DFT results

[PET-MAD-S 1.6+D3(BJ) (machine-learned potential)] HgZn3Se2Te2 [Pmm2], +1% uniaxial strain along [100] (remark: without LO-TO splitting): top zone-centre optical mode = 214 cm^-1
[r2SCAN] CdGeIn2O6 [P-6m2], under 5 GPa: unit-cell parameter a = 3.473 Å, lattice parameter c = 12.12 Å, volumetric mass density = 6.695 g/cm^3, average nearest-neighbour interatomic distance = 1.977 Å, minimum distance from Cd to its nearest neighbors = 2.005 Å, maximum distance from Cd to its first-shell neighbors = 2.005 Å